r²SCAN+rVV10 run on GaBa2AsO in #11 finished: rms displacement of Ba along the a axis at 298 K = 0.130 Å, rms displacement u_rms of Ba along [010] at T = 298 K = 0.100 Å, rms thermal displacement of Ba atoms parallel to c at 298 K = 0.117 Å, rms displacement of Ga along the a axis at 298 K = 0.106 Å, rms displacement u_rms of Ga along [010] at T = 298 K = 0.122 Å, rms thermal displacement of Ga atoms parallel to c at 298 K = 0.105 Å
r²SCAN+rVV10 run on Zr2TeS3 in C2/m (remark: may be too low, without LO-TO splitting) finished: upper limit of the phonon spectrum = 333 cm-1
r2SCAN run on orthorhombic perovskite neodymium gallium oxide, at a temperature of 300 K finished: force from third-order IFCs as % of that from second-order IFCs at classical thermal displacements = 14, percentage contribution of four-phonon processes to the scattering of heat-carrying phonons = 4, off-diagonal contribution to lattice thermal conductivity in percent = 8
r²SCAN+U and HSE06 run on Mn3Ca2O8 in #12 finished: maximum polar-mode LO frequency ω_LO = 740 cm-1
r2SCAN run on ZrHfGe2O8 in #119 finished: maximum longitudinal piezoelectric coefficient e_33* = 0.03 C m⁻², piezoelectric coefficient d_33 maximized over crystal orientation = 0.2 pC/N, maximum shear piezoelectric coefficient d = 0.4 pC/N, absolute value of the hydrostatic piezoelectric modulus d_h = 0.0 pC/N, maximum longitudinal piezoelectric voltage coefficient = 1.2 mV m/N, highest thickness coupling coefficient k_t² = 0.0 %
r²SCAN+U run on NiMgSi2O6 in #15, at a temperature of 600 K finished: force from third-order IFCs as % of that from second-order IFCs at classical thermal displacements = 19, percentage contribution of four-phonon processes to the scattering of heat-carrying phonons = 10, off-diagonal contribution to lattice thermal conductivity in percent = 13
r2SCAN run on HfZnF6 in #225 (remark: has imaginary modes; without LO-TO splitting) finished: highest phonon wavenumber at q = 0 (without LO–TO splitting) = 675 cm-1
r²SCAN+rVV10 run on NbS2F2 in #2, at a temperature of 300 K finished: lattice thermal conductivity κ_L in the a direction = 15 W/(m K), lattice thermal conductivity along the b axis = 22 W/(m K), c-axis lattice thermal conductivity = 5.5 W/(m K)